| Formula | Symmetry | System | experimental value | Functional | Remark | Result |
|---|---|---|---|---|---|---|
| C15 W2Zr | - | -3.6% biaxial (001) strain at constant perpendicular cell length | - | PW91 | - | lowest zone-center optical phonon frequency (negative if imaginary) 134.4 cm⁻¹ |
| Hf3NbO8 | Amm2 | - | - | MACE-MPA-0 (machine-learned potential) | - | lowest zone-center optical phonon frequency (negative if imaginary) 71.88 cm⁻¹ |
| germanium selenide (GeSe) | - | two-dimensional structure, in-plane strain: -1%, biaxial | - | GGA-PBEsol | - | lowest zone-center optical phonon frequency (negative if imaginary) 70.71 cm⁻¹ |
| HfTeF2 | P4/mmm | +1% biaxial strain in the (001) plane | - | GGA-PBEsol | - | lowest zone-center optical phonon frequency (negative if imaginary) -82.14 cm⁻¹ |
| PbSSeSn | Pmm2 | -2.25% (001) biaxial strain | - | GGA-PBE | - | lowest zone-center optical phonon frequency (negative if imaginary) 43.91 cm⁻¹ |
| SnGeSe2 | - | sheet, -1% uniaxial strain along a shortest lattice vector | - | DFT-LDA | - | lowest zone-center optical phonon frequency (negative if imaginary) 63.44 cm⁻¹ |
| Be2BiI | P3m1 | - | - | r2SCAN+D3(BJ) | - | lowest zone-center optical phonon frequency (negative if imaginary) 34.69 cm⁻¹ |
| GeSi3O8 | C2 | at 12 GPa | - | GGA-PBEsol | - | lowest zone-center optical phonon frequency (negative if imaginary) 86.05 cm⁻¹ |
| hcp magnesium | - | -1.5% (10-10) biaxial strain | - | r²SCAN | - | lowest zone-center optical phonon frequency (negative if imaginary) 139.9 cm⁻¹ |
| 2H-silicon carbide | - | +1.5% (0001) biaxial strain | - | CHGNet 0.3.0 (machine-learned potential) | - | lowest zone-center optical phonon frequency (negative if imaginary) 213.3 cm⁻¹ |
| SnSe | - | sheet | - | revPBE | - | lowest zone-center optical phonon frequency (negative if imaginary) 50.19 cm⁻¹ |
| wurtzite CdS | P63mc | - | - | GGA-PBE | - | lowest zone-center optical phonon frequency (negative if imaginary) 43.58 cm⁻¹ |
| LiBaBi | P-6m2 | - | - | GGA-PBE | - | lowest zone-center optical phonon frequency (negative if imaginary) 63.11 cm⁻¹ |
| B2Co3Zr | P6/mmm | uniaxial strain ε = -1% along [11-20] | - | GGA-PBEsol | - | lowest zone-center optical phonon frequency (negative if imaginary) 143.6 cm⁻¹ |
| CdSbS2Br | C2/m | +3% uniaxial strain along [100], other dimensions held | - | r²SCAN | - | lowest zone-center optical phonon frequency (negative if imaginary) 29.87 cm⁻¹; relative permittivity εr (electronic contribution, averaged over directions) 6.996; static refractive index n(0) averaged over directions 2.645 |
| FeMn | P4/mmm | uniaxial strain ε = +2.4% along [001] | - | GGA-PBEsol | doubtful | lowest zone-center optical phonon frequency (negative if imaginary) 157.9 cm⁻¹ |
| zinc-blende AlAs | F-43m | -4.5% biaxial strain in the (110) plane | unstrained AlAs (zinc-blende, F-43m): electronic permittivity 8.2 | GGA-PBE | - | lowest zone-center optical phonon frequency (negative if imaginary) 361.7 cm⁻¹; relative permittivity εr (electronic contribution, averaged over directions) 9.464 |
| KGdO2 | R-3m | - | - | PET-OMat-S (machine-learned potential) | - | lowest zone-center optical phonon frequency (negative if imaginary) 90.72 cm⁻¹ |
| InLiMg6O8 | P4/mmm | - | - | PET-OMat-S+D3(BJ) (machine-learned potential) | - | lowest zone-center optical phonon frequency (negative if imaginary) 134.7 cm⁻¹ |
| magnesium oxide (MgO) | - | +4.5% biaxial (111) strain at constant perpendicular cell length | unstrained MgO (Fm-3m): electronic permittivity 3.01 (295 K, from oscillator fit to reflectance, infrared reflectance); unstrained MgO (periclase, Fm-3m): refractive index 1.73 (single crystal, visible) | GGA-PBEsol | - | lowest zone-center optical phonon frequency (negative if imaginary) 308.9 cm⁻¹; relative permittivity εr (electronic contribution, averaged over directions) 3.300; static refractive index n(0) averaged over directions 1.817; double refraction (ne − no) -0.017 |
| In2GeSiO7 | Cm | - | - | MACE-MPA-0 (machine-learned potential) | - | lowest zone-center optical phonon frequency (negative if imaginary) 96.12 cm⁻¹ |
| lithium oxide (Li2O) | Pn-3m | - | - | WC | - | lowest zone-center optical phonon frequency (negative if imaginary) -26.25 cm⁻¹ |
| O3SeSn2 | R-3m | - | - | SevenNet-l3i5 (machine-learned potential) | - | lowest zone-center optical phonon frequency (negative if imaginary) 43.32 cm⁻¹ |
| yttrium chloride (YCl3) | - | two-dimensional structure, in-plane strain: +0.75%, biaxial | - | PET-OMAD-S (machine-learned potential) | - | lowest zone-center optical phonon frequency (negative if imaginary) 48.20 cm⁻¹ |